compound	case	theory	remark	result
shorted metal-ferroelectric-metal structure of Pca2_1 ZrO<sub>2</sub>(001) with Ti-terminated TiB<sub>2</sub>(0001) as top and bottom electrodes	8 cation planes thick, AlB2-type TiB2 strained to fit the film, abrupt single-domain model, polarization counted from cubic fluorite, at the interface that the polarization points away from	r2SCAN+rVV10	not checked against measurements; the film became distorted at an interface	areal density of contacts between oxygen in the film and titanium in the electrode 22.5 per nm²; shortest contact distance between film O and electrode Ti atoms 2.06 angstrom; mean contact distance between the film's oxygen and the electrode's titanium atoms 2.16 angstrom; areal density of contacts between zirconium in the film and titanium in the electrode 23.8 per nm²; shortest contact distance between film Zr and electrode Ti atoms 3.01 angstrom; mean contact distance between the film's zirconium and the electrode's titanium atoms 3.42 angstrom
shorted capacitor of polar (Pca21) Hf0.5Zr0.5O2 (001) on Ti-ended TiN(111) and under Ta-ended TaN(111)	8 cation planes thick, ordered alloy, rock-salt TiN and rock-salt TaN strained to fit the film, abrupt single-domain model, polarization counted from cubic fluorite, polarized toward the top interface, at the interface that the polarization points away from	r2SCAN+rVV10	not checked against measurements	areal density of contacts between oxygen in the film and titanium in the electrode 22.7 per nm²; shortest contact distance between film O and electrode Ti atoms 2.07 angstrom; mean contact distance between the film's oxygen and the electrode's titanium atoms 2.15 angstrom; areal density of contacts between zirconium in the film and titanium in the electrode 13.9 per nm²; shortest contact distance between film Zr and electrode Ti atoms 2.94 angstrom; mean contact distance between the film's zirconium and the electrode's titanium atoms 3.49 angstrom
shorted metal-ferroelectric-metal structure of Pca2_1 Hf<sub>0.5</sub>Zr<sub>0.5</sub>O<sub>2</sub>(001) with N-terminated TiN(111) as top and bottom electrodes	6 cation planes thick, ordered alloy, rock-salt TiN strained to fit the film, abrupt single-domain model, polarization counted from cubic fluorite, at the interface that the polarization points away from	r2SCAN+rVV10	not checked against measurements; an electrode reconstructed	areal density of contacts between oxygen in the film and titanium in the electrode 8.8 per nm²; shortest contact distance between film O and electrode Ti atoms 1.92 angstrom; mean contact distance between the film's oxygen and the electrode's titanium atoms 2.03 angstrom; areal density of contacts between hafnium in the film and titanium in the electrode 5.0 per nm²; shortest contact distance between film Hf and electrode Ti atoms 3.08 angstrom; mean contact distance between the film's hafnium and the electrode's titanium atoms 3.50 angstrom
shorted FeCAP made of (001)-oriented Pca21 Hf<sub>0.5</sub>Zr<sub>0.5</sub>O<sub>2</sub> and Ti(0001) electrodes	8 cation planes thick, ordered alloy, hcp Ti strained to fit the film, abrupt single-domain model, polarization counted from cubic fluorite, at the interface that the polarization points toward	r2SCAN+rVV10	not checked against measurements; the film became distorted at an interface; the film reconstructed here	areal density of contacts between oxygen in the film and titanium in the electrode 22.7 per nm²; shortest contact distance between film O and electrode Ti atoms 2.04 angstrom; mean contact distance between the film's oxygen and the electrode's titanium atoms 2.17 angstrom; areal density of contacts between hafnium in the film and titanium in the electrode 12.6 per nm²; shortest contact distance between film Hf and electrode Ti atoms 2.90 angstrom; mean contact distance between the film's hafnium and the electrode's titanium atoms 3.22 angstrom
slab of hexagonal wurtzite Zn<sub>0.67</sub>Mg<sub>0.33</sub>O(0001) in contact on both sides with the Ti-terminated surface of short-circuited TiB<sub>2</sub>(0001) electrodes	8 cation planes thick, ordered alloy with zigzag chains of the rarer cation, AlB2-type TiB2 strained to fit the film, single domain, at the interface that the polarization points away from	r2SCAN+rVV10	not checked against measurements; the electrode is strained by up to 7.3%; an interface reacted	areal density of contacts between oxygen in the film and titanium in the electrode 33.0 per nm²; shortest contact distance between film O and electrode Ti atoms 2.13 angstrom; mean contact distance between the film's oxygen and the electrode's titanium atoms 2.14 angstrom; areal density of contacts between zinc in the film and titanium in the electrode 14.7 per nm²; shortest contact distance between film Zn and electrode Ti atoms 2.63 angstrom; mean contact distance between the film's zinc and the electrode's titanium atoms 2.78 angstrom